Simulation summary

1. Mo3Al in Pm-3n, jump of one host Al atom into a neighboring Al vacancy, 4.28 Å jump with fractional vector 0.5, 0.5, 0.5: PBEsol (remark: not checked against measurements) energy barrier Eb 7.84 eV
2. In2O3 (amorphous), O atom (bonded to 4 In; 2.82 Å from the defect) at interstitial H (charge -1; as H on metal; nearest metals In at 1.8 Å, In at 1.9 Å, In at 3.2 Å, In at 3.3 Å and In at 3.4 Å): r2SCAN (remark: not checked against measurements; a learned potential made the glass; usually not the lowest form at this charge; includes a lasting rearrangement of the glass; without the cell's charged background, about 0.2 eV higher per unit of positive charge; with the core hole its sign may differ) initial-state O 1s binding energy relative to the average for oxygen in the defect-free film 0.42 eV, initial-state chemical shift of the O 1s XPS binding energy from the same atom's defect-free value 0.01 eV